DFT results

Calculations on a dilute V impurity in NbGe₂ in P6₂22 with DFT (r2SCAN) (remark: it replaces Nb; with a chemical potential of -0.99 eV for the replaced atom) yield a solution energy relative to the elemental solute of -0.25 eV.

Calculations on a dilute Ru solute in HgTe in F-43m with r2SCAN+rVV10 (remark: it replaces Hg; with a chemical potential of -0.32 eV for the replaced atom) yield a solution energy relative to the elemental solute of 1.49 eV.

Calculations on a dilute Ni impurity in GdRu₂SiC in Cmcm with DFT (r2SCAN) (remark: it replaces Ru; with a chemical potential of -0.44 eV for the replaced atom) yield a solution energy relative to the elemental solute of -0.31 eV.

With DFT (r2SCAN), we obtain for a dilute Fe impurity in anti-CdI2-type Ti₂O (remark: it replaces Ti; with a chemical potential of -0.33 eV for the replaced atom) a solution energy relative to the elemental solute of 1.65 eV.

With DFT (r2SCAN), we obtain for a dilute Fe solute in tetragonal Mo5Si3 in I4/mcm (remark: it replaces Mo; with a chemical potential of -0.31 eV for the replaced atom) a solution energy relative to the elemental solute of 0.12 eV.

Calculations on a dilute C solute on O's site in NbO in Pm-3m with DFT (r2SCAN) (remark: with a chemical potential of -4.44 eV for the replaced atom) yield a solution energy relative to the elemental solute of -0.28 eV.

Calculations on a dilute P impurity in EuZn₂Ge₂ in P4/nmm with DFT (r2SCAN) (remark: it replaces Ge; with a chemical potential of -0.06 eV for the replaced atom) yield a solution energy relative to the elemental solute of -0.51 eV.

Calculations on a dilute Cu impurity in L12 MnNi₃ in Pm3̄m with DFT (r2SCAN) (remark: it replaces Ni; with a chemical potential of -0.11 eV for the replaced atom) yield a solution energy relative to the elemental solute of 0.14 eV.

With DFT (r2SCAN), we obtain for a dilute Zn impurity in Au in Fm3̄m (remark: it replaces Au) a solution energy relative to the elemental solute of -0.47 eV, a solution energy E_sol at solute saturation of 0.13 eV, a misfit volume ΔV of -3.1 Å³ per solute atom and a strongest solute–vacancy binding energy among neighboring sites of 0.02 eV.

Calculations on a dilute Nb impurity in η-carbide-type Ti₃Cu₃O with DFT (r2SCAN) (remark: it replaces Ti; with a chemical potential of -0.38 eV for the replaced atom) yield a solution energy relative to the elemental solute of 0.48 eV.

Calculations on a dilute Si solute in L12 Cu3Ag in Pm-3m with DFT (r2SCAN) (remark: it replaces Ag; with a chemical potential of 0.0 eV for the replaced atom) yield a solution energy relative to the elemental solute of -0.46 eV.

With DFT (r2SCAN), we obtain for a dilute La impurity in TaW₇ in P4/mmm (remark: it replaces Ta; with a chemical potential of -0.45 eV for the replaced atom) a solution energy relative to the elemental solute of 4.31 eV.

With DFT (r2SCAN), we obtain for a dilute Cu impurity in Cr₆CN₂ in P3̄1m (remark: it replaces Cr; with a chemical potential of 0.0 eV for the replaced atom) a solution energy relative to the elemental solute of 1.14 eV.

With DFT (r2SCAN), we obtain for a dilute Mo solute in NaLuPd6O8 in Pm-3 (remark: it replaces Lu; with a chemical potential of -8.29 eV for the replaced atom) a solution energy relative to the elemental solute of -2.17 eV.

Calculations on a dilute As solute in CrNiSi in Pnma with DFT (r2SCAN) (remark: it replaces Si; with a chemical potential of -0.9 eV for the replaced atom) yield a solution energy relative to the elemental solute of -0.57 eV.

With DFT (r2SCAN), we obtain for a dilute Co impurity in MnP-type NiSi in Pnma (remark: it replaces Ni; with a chemical potential of -0.85 eV for the replaced atom) a solution energy relative to the elemental solute of -0.83 eV.